First-principles data

According to r2SCAN+rVV10, a freestanding (100)-oriented monoclinic Hf₀.₅Zr₀.₅O₂ (P21/c) thin film with a thickness of 6 cation layers (Hf and Zr in alternate planes, in-plane lattice relaxed, with areas as cut, bare) (remark: not checked against measurements; the k-mesh can miss a band edge) has an ionisation energy (mean of both faces) of 7.55 eV, an electron affinity (mean of both faces) of 3.56 eV and a calculated band gap (counting any surface states) of 3.99 eV.
At the one-shot HSE06 on r2SCAN+rVV10 orbitals and geometries level, a free-standing (-111) film of 8 cation layers cut from monoclinic (P21/c) ZrO2 (in-plane lattice relaxed, with areas as cut, bare) (remark: not checked against measurements; the k-mesh can miss a band edge) shows an ionisation energy (mean of both faces) of 7.64 eV, an electron affinity (mean of both faces) of 2.61 eV and a calculated band gap (counting any surface states) of 5.03 eV.
At the one-shot HSE06 on r2SCAN+rVV10 orbitals and geometries level, a freestanding (101)-oriented HfO₂ thin film 6 cation layers thick, cut from the ferroelectric orthorhombic Pca2_1 phase (polar axis c, 1×2 cell, with 1 × (O²⁻ added on the positive face and O²⁻ taken off on the negative face) per 73 Å² cell) (remark: not checked against measurements; the k-mesh can miss a band edge) shows an ionisation energy (polarization's positive face) of 7.18 eV, an ionisation energy (polarization's negative face) of 6.91 eV, an electron affinity (polarization's positive face) of 1.98 eV, an electron affinity (polarization's negative face) of 1.71 eV and a calculated band gap (counting any surface states) of 5.20 eV.